SrGaSnH [P3m1, trigonal], +0.8% (0001) biaxial strain by PBEsol → bulk modulus K 42 GPa
NiCu2Al [F-43m, cubic] by PBEsol → lowest optical phonon frequency at Γ (imaginary shown as negative) 174.5 cm-1
VW3N4 [P-6m2] by PBEsol → unit cell dimension a 2.819 Å, unit cell dimension c 11.23 Å, ρ_calc 14.15 g/cm3, mean distance to the closest neighbouring atom 2.136 Å
zinc oxide [F-43m, cubic] by rigid-ion Morse (force field) → energy difference ΔE vs. the rock salt (B1) structure 77.67 meV/atom